Computed values

## WSe$_2$/BiOBr vdW heterojunction
HSE06 with r2SCAN's spin-orbit shift results
theoretical lower sheet's gap: 3.08 eV
theoretical upper sheet's gap: 1.72 eV

## HgI$_2$/InSe vdW heterojunction
HSE06 with r2SCAN's spin-orbit shift results
theoretical lower sheet's gap: 2.39 eV
theoretical upper sheet's gap: 2.56 eV